1. low-density non-crystalline InGaZnO₄ (mass density 4.75 g/cm³), Zn atom (bonded to 4 O at 1.91 to 2.11 Å), pristine, quenched model 7: LAK on r²SCAN geometries (remark: such values missed their lab check; a learned potential made the glass) ⁶⁷Zn quadrupolar coupling constant C_Q 21.5 MHz